First-principles data

We ran r²SCAN+rVV10 on Si0.52Ba0.3B0.18O1.61 glass (remark: a learned potential made the glass) and found that its bond length averaged over all bonds is 2.140 Å and its E_form is -3.034 eV/atom.
We ran r²SCAN+rVV10 on amorphous Si21.3Mg12.7B7O45.4N13.6 (remark: a learned potential made the glass) and found that its bond length averaged over all bonds is 1.767 Å and its E_form is -2.426 eV/atom.